DFT results

Sc2PtPdGa4, (010) film, thickness ≈ 8 Å, indices referred to the ordered cell by DFT-PBEsol → lattice constant a 6.432 Å, lattice constant b 9.732 Å, mean distance to the nearest neighbour 2.592 Å, height between the outermost atoms 6.500 Å
W5Mo7(100) surface (C2/m, #12), 6.7 Å thick by DFT-HSE06 → calculated band gap 0.00 eV
BaMgAu (P-62m, #189) by DFT-PBEsol → volume 28.1 Å³/atom
Rb2SnZn2Te4 (C2/m, #12) by PET-MAD-S 1.6 (machine-learned potential) (remark: without LO-TO splitting) → highest zone-center phonon 193 cm-1
GaAlGe, (110) film, ca. 11 Å thick, in the ordered crystal's own setting, outermost Al sites occupied by In by DFT-PBEsol → work function 4.22 eV
CsVSe3 (C2221, #20) by MACE-MPA-0+D3(BJ) (machine-learned potential) → formation energy -0.88 eV/atom
TaNb4VC3 (P3m1, #156), N on the C site (next to 3 Nb and 3 V), site fraction 1/12 by BEEF-vdW → density of states within about 0.4 eV of the Fermi level 0.484 states/eV per atom
ScMnSi(100) surface (P4/nmm, #129), 7.5 Å thick by PBEsol+DMFT → largest lasting moment of a d shell in the paramagnet 2.823 μB, largest instantaneous moment of a d shell 3.128 μB